| formula | symmetry | method | result | lab value |
|---|---|---|---|---|
| monoclinic HfCu₂S₂Se | C2/m | PET-OMAD-S (machine-learned potential) | formation energy from the elements -0.86 eV atom⁻¹ | - |
| hexagonal titanium mononitride | P6̄m2 | r2SCAN | unit-cell parameter a 2.892 Å; c-axis length 2.714 Å; mass density 5.228 g/cm3; average distance from each atom to its closest neighbor 2.151 Å; smallest separation between any titanium atom and another atom 2.151 Å | TiN (Fm-3m): density = 5.43 g/cm³ (theoretical density) |
| monoclinic Pd₂TeSe₃ | Pc | rev-vdW-DF2 | minimum first-shell distance around Te 2.656 Å; longest Te bond length in the first coordination shell 2.701 Å | - |
| triclinic C₁₅H₁₀O₂ | P1̄ | rev-vdW-DF2 | calculated lowest direct band-gap energy E_dir 1.822 eV | - |